Calculated properties

Within r2SCAN+rVV10, the reaction O-H* + AlMe3 → O-AlMe2* + CH4 (AlMe3 = trimethylaluminium) on methylated a-SiO2 slab modeling SiOCH, bearing 2.8 Si-CH3 groups and 1.4 OH groups per nm² (1.45 nm² supercell) (remark: this method missed its lab check on barriers; one patch of a glass that a learned potential made; the slab may have a lower form) is found to have a surface reaction barrier starting from the adsorbed state of 0.40 eV and a transition-state energy relative to the separated reactants of -0.62 eV.

Within optB88-vdW//rev-vdW-DF2, CH2CCH(a) → CH2CC(a) + H(a) on the Cu(111) facet (remark: the same calculation in rev-vdW-DF2 missed its lab check) is found to have an ETS − EIS, with the adsorbed reactant as initial state of 1.48 eV.

Within ωB97M(2)//PBE0-D3(BJ), the gas-phase reaction Zn(NH2)(NMe2) → Zn(NH2) + NMe2 (remark: not checked against measurements) is found to have a bond dissociation energy at 298 K (as an enthalpy) of 299.6 kJ mol⁻¹.

Within DFT (PBEsol), the (112)[1-10] symmetric tilt grain boundary in rutile SnO2 (remark: not checked against measurements) is found to have a separation work of 2.77 J m-2.

Mg on Mo's site in Mo (Im-3m) was studied in RPBE (remark: the same calculation in PBEsol missed its lab check), where its relaxation volume ΔV_rel equals 1.1 Å3, its dE_f/dε for biaxial strain in the (110) plane, tension positive equals -19 meV/% and its formation energy change per unit tensile strain under [100] uniaxial stress equals -8 meV/%.

Within harmonic transition-state theory on rev-vdW-DF2, the reaction Al(CH3CH(CH2)CH3)2(CH2CHCH2)* → Al(CH3CH(CH2)CH3)2* + CH2CHCH2* on Al/Co-terminated CoAl(110) (remark: this method missed its lab check on barriers; no saddle, as the path falls straight to the products) is found to have a log10 of the backward rate constant in site⁻¹ s⁻¹ at 300 °C and unit coverages of 10.5 and a log10 of the reaction probability per gas-surface collision at 300 °C of 0.0.

CH2CHCHCH2(ads) on Ru(10-11) was studied in rev-vdW-DF2, where its ΔE_ZPE,ads equals -0.06 eV, its net Bader charge of the adsorbate equals -0.51 e, its adsorption-induced work function shift Δφ for a surface area of 0.93 nm² per adsorbate equals -0.84 eV and its highest harmonic vibrational frequency of the adsorbate equals 3047 cm-1.

Within r2SCAN on r2SCAN+rVV10 geometries, the reaction P-O + HCl → P-Cl + H-O of one molecule with one P-O bond in phosphosilicate glass (PSG) with P:Si = 1:8 (Si32P4O74 model) (one typical site, d(P–O) = 1.57 Å, ∠P–O–Si = 122°, attacked P coordination 4 O, leaving O coordination 1 P + 1 Si) (remark: the same calculation in r2SCAN+rVV10 missed its lab check on reaction energies; the glass is a bond-switching model; other bonds change too) is found to have a net reaction energy E_rxn (reference: molecule in vacuum and empty glass matrix, negative values favorable) of 1.35 eV.

Within RPBE on rescaled r2SCAN geometries, Nb (Im-3m) (remark: not checked against measurements) is found to have a bulk ballistic conductance per unit area along [110] at 300 K of 1.83 ×10¹⁵ S/m².

Si on C's site next to interstitial H in 4H-SiC (P63mc) (4H polytype, charge 0, spin 1/2, on the hexagonal site of C, about Cs symmetry, nucleus: C with 4 Si at 1.87 to 1.90 Å, 4.78 Å from the atom with the most spin) was studied in PBEsol on HSE06 geometries (remark: this charge is never the stable one), where its ¹³C Fermi contact term a equals 16.4 MHz, its ¹³C anisotropic hyperfine parameter b (A∥ = a + 2b) equals 2.97 MHz and its atomic spin population (Voronoi partitioning) equals 0.033 electrons.

Within ωB97M-V//ωB97X-D3(BJ), S atom loss from gas-phase OsS2⁻ to give OsS⁻ (remark: not checked against measurements) is found to have a ΔE of dissociation at 0 K of 5.49 eV.

Within r2SCAN meta-GGA, hydrogen interstitial defect in a-In-Zn-O, In/Zn = 1/3 (averaged over the O sites of 1 In + 4 Zn type) (remark: a learned potential made the glass; not checked against measurements) is found to have an energy relative to the mean O site, charge state +1 of 0.14 eV.

A Si–Sr defect pair (Si_Hf–Sr_Hf) in monoclinic HfO2 (charge -2, C1 symmetry, local vibrational mode: the highest of 3, mainly a stretch of O-Si) was studied in PBEsol at r2SCAN's lattice (remark: its lab check passed, but had no case like this), where its harmonic wavenumber equals 956 cm-1.

C36 TiCr2 (r2SCAN lattice parameters and atomic positions) was studied in DFT (PBEsol), where its average Fermi velocity equals 3.42 ×10⁵ m/s.

Within PBE0-D3(BJ)//ωB97X-D3(BJ), gaseous benzotriazole (remark: this method's mean absolute error is over its lab check's limit; more diffuse functions might bind the anion more; the ion is at best metastable; a dipole-bound anion wouldn't show in this basis) is found to have an AEA of 0.01 eV.

gaseous InH(NEtMe) (name: (ethylmethylamido)hydridoindium) was studied in binary-encounter-Bethe (BEB) theory on Hartree-Fock orbitals with an ωB97M-V threshold (remark: not checked against measurements), where its total electron impact ionisation cross-section at 8 eV equals 0.0983 Å², its total electron impact ionisation cross-section at 10 eV equals 0.632 Å², its total electron impact ionisation cross-section at 12 eV equals 1.34 Å², its total electron impact ionisation cross-section at 15 eV equals 2.78 Å², its total electron impact ionisation cross-section at 20 eV equals 5.91 Å² and its total electron impact ionisation cross-section at 30 eV equals 10.4 Å².